Simulation summary

compound & symmetry & case & functional & remark & result & expt. \\
\hline
Ba$_2$GeMg$_3$ & No. 166 & - & HSE06 & without LO-TO splitting & maximum zone-center phonon frequency (no LO-TO splitting) 268 cm^-1 & - \\
Hf2SnSSe5 & P3m1 & - & HSE06+D3(BJ) & - & calculated lowest direct band-gap energy E$_{dir}$ 1.697 eV; m$_h$* (harmonic average over directions) 0.290 m_e & - \\
CuScSi & No. 194 & -0.8% biaxial strain parallel to (0001) & rSCAN & - & mean atomic volume 16 A^3/atom & - \\
HfS2 & Fd-3m & - & HSEsol & - & calculated band gap 1.3 eV & HfS2 (P-3m1): band gap 1.96 eV (indirect) \\
α′-Ag$_3$In & No. 221 & -0.5% [111] uniaxial strain & HISS & - & calculated band gap 0.0 eV & - \\
CoCu$_2$Se$_4$Si & No. 42 & - & PBEsol & - & mean atomic volume 20 A^3/atom & - \\
NaAlSnSe4 & I-4 & - & PBEsol & - & mean atomic volume 29 A^3/atom & - \\
Sr3Li & Pm-3m & - & PBEsol & - & mass per unit volume 2.480 g/cm³; nearest-neighbor distance averaged over all atoms 3.997 angstrom; Sr–neighbour distance averaged over the 12 closest atoms 3.997 angstrom; Li–neighbour distance averaged over the 12 closest atoms 3.997 angstrom & - \\
Ga4AlAsBi4 & R3m & - & r2SCAN & metallic, and in good metals electrons carry most of the heat; the lattice part leaves out scattering by electrons, so may be too high & softest optical mode frequency at q = 0 (negative if unstable) 26.08 cm^-1; direction-averaged lattice contribution to the thermal conductivity at 300 K 8.290 W m⁻¹ K⁻¹; in-plane (⊥ c) lattice thermal conductivity at 300 K 9.050 W m⁻¹ K⁻¹ & - \\
AlIn$_6$N$_6$Sb & No. 160 & - & HLE17 & - & density of electronic states g(E) within roughly 0.4 eV on either side of the Fermi level 0.120 states/eV per atom & - \\
MnFeAl3 & Cmcm & - & PBEsol+DMFT & - & max. long-lived d moment (PM state) 1.377 Bohr magnetons; largest instantaneous d-electron local moment 2.203 Bohr magnetons; quasiparticle mass renormalization 2.296 & - \\
KNa$_2$OPS$_3$ & No. 8 & - & PBEsol & without LO-TO splitting & maximum zone-center phonon frequency (no LO-TO splitting) 1001 cm^-1 & - \\